DFT results

At the PBEsol level, CaC2-type BaO2 (+2.4% biaxial strain in the (001) plane, other dimensions held) shows a strain energy of 9.997 meV atom⁻¹ and an average in-plane normal stress (+ tensile, − compressive) of 4.259 GPa.
According to LDA, lithium niobite (LiNbO2) (+1.5% biaxial strain in the (0001) plane, other dimensions held) has a strain energy of 7.210 meV atom⁻¹ and an average in-plane normal stress (+ tensile, − compressive) of 8.464 GPa.
At the PBEsol level, TiSi2C3 in I-4m2 (-0.5% biaxial strain in the (001) plane) shows a strain energy of 0.649 meV atom⁻¹ and an average in-plane normal stress (+ tensile, − compressive) of -1.716 GPa.
At the GFN1-xTB (tight binding) level, zinc blende GaAs (+2.25% shear strain between [110] and [001]) shows a strain energy of 1.341 meV atom⁻¹ and a shear component of the stress tensor of 0.813 GPa.
At the PBE level, Ge3Si in P-4m2 (-3% biaxial strain in the (001) plane) shows a strain energy of 18.17 meV atom⁻¹ and an average in-plane normal stress (+ tensile, − compressive) of -4.408 GPa.
According to r²SCAN, B6P in R-3m (+1.2% biaxial strain in the (0001) plane) has a strain energy of 3.739 meV atom⁻¹ and an average in-plane normal stress (+ tensile, − compressive) of 6.436 GPa.
At the GFN1-xTB (tight binding) level, SiC in P3m1 (-1% uniaxial strain along [1-100]) shows a strain energy of 1.212 meV atom⁻¹ and a stress along the uniaxial loading direction (positive for tension) of -3.369 GPa.
At the PET-OMAD-S (machine-learned potential) level, antifluorite Na2Se in Fm-3m (-0.5% biaxial strain in the (111) plane) shows a strain energy of 0.188 meV atom⁻¹ and an average in-plane normal stress (+ tensile, − compressive) of -0.236 GPa.